Calculated properties

r2SCAN+SOC gives La2Rh3Zn in R-3m, #166 a density of states within about 0.4 eV of the Fermi energy of 0.447 states/eV per atom.
DFT (PBEsol) predicts that a neutral Ni vacancy (next to 2 Ni, 2 Pd and 6 Si) in PdNi7Ge2Si6 in Pm (32-atom cell) has a density of states within about 0.4 eV of the Fermi energy of 0.303 states/eV per atom.
HSE06 hybrid DFT predicts that As4GeIn15N12 in Fmm2, #42 has a density of states within about 0.4 eV of the Fermi energy of 0.065 states/eV per atom.
HSE06 hybrid DFT predicts that a neutral titanium vacancy (site 4 of 4) in AlCu3Ti4 in P4mm, #99 (simulation box of 32 atoms) has a density of states within about 0.4 eV of the Fermi energy of 0.396 states/eV per atom.
HSE03 predicts that epsilon-Au3In has a density of states within about 0.4 eV of the Fermi energy of 0.285 states/eV per atom.
DFT (PBEsol) predicts that Ga2NTi3 in P4_132, #213 has a density of states within about 0.4 eV of the Fermi energy of 0.692 states/eV per atom, a polycrystalline shear modulus in the Voigt-Reuss-Hill approximation of 108.9 GPa, a VRH Young's modulus of 269.8 GPa, a single-crystal elastic constant C11 of 317.6 GPa, a single-crystal elastic constant C12 of 98.99 GPa and a single-crystal elastic constant C44 of 108.7 GPa.
vdW-DF-cx predicts that Ir2Mo in I4_1/amd, #141 has a density of states within about 0.4 eV of the Fermi energy of 0.744 states/eV per atom.
optB88-vdW predicts that a neutral silver antisite on the hafnium site in AgHfZn in P4/nmm, #129 (simulation box of 24 atoms) has a density of states within about 0.4 eV of the Fermi energy of 0.541 states/eV per atom.
HSE06 hybrid DFT gives a neutral calcium vacancy (site 3 of 3) in Ca5Mg in P4/mmm, #123 (simulation box of 24 atoms) a density of states within about 0.4 eV of the Fermi energy of 0.871 states/eV per atom.
HISS gives Ga4IrLa2Rh3 in P-4m2, #115 a density of states within about 0.4 eV of the Fermi energy of 0.400 states/eV per atom.
r2SCAN meta-GGA gives AsLa8P3Te4 in R-3m, #166 a density of states within about 0.4 eV of the Fermi energy of 0.412 states/eV per atom.
DFT-LDA predicts that a bismuth substitutional on sulfur (site 3 of 4) in Pt4S4Se3Te in Pm, #6 (1 out of 8) has a density of states within about 0.4 eV of the Fermi energy of 0.293 states/eV per atom.
r2SCAN+SOC gives a neutral zirconium antisite on the bismuth site in BiHfZr in I4mm, #107 (simulation box of 27 atoms) a density of states within about 0.4 eV of the Fermi energy of 0.779 states/eV per atom.
DFT (PBEsol) gives C2Hf2MoN2Ti in C2, #5 a density of states within about 0.4 eV of the Fermi energy of 0.366 states/eV per atom and an alloy formation enthalpy from the Imm2 parent compounds Ti3MoC2N2 and Hf3MoC2N2 of 34.11 meV/atom.
HSE06 hybrid DFT gives Zn substituting for Ni in Rh7Ni in Fm-3m (1 in 4) a density of states within about 0.4 eV of the Fermi energy of 0.756 states/eV per atom, a spin polarization around the Fermi energy of -10.58 %, a net spin magnetic moment per cell of 9.318 μB and a highest spin magnetic moment among all atomic sites of 1.352 μB.
HSE06 hybrid DFT predicts that Sc2IrAg in P4/mmm has a density of states within about 0.4 eV of the Fermi energy of 0.455 states/eV per atom.